DFT results

As measured, unstrained HfN (cubic, Fm-3m) has a density of 13.84 g/cm³ (theoretical). Calculations on rock-salt HfN (+1.5% isotropic strain within the (001) plane) with LDA yield a calculated density of 14.02 g/cm^3, a ⟨d$_{NN}$⟩ of 2.221 Å, a minimum first-shell distance around N of 2.221 Å, a longest N–neighbour distance in the first coordination sphere of 2.265 Å and a strain perpendicular to the (001) plane of -0.476 %. With PBE, we obtain for ReSTe [P-6m2] an electronic DOS in a window of about ±0.2 eV centered on the Fermi energy of 0.874 states/eV per atom.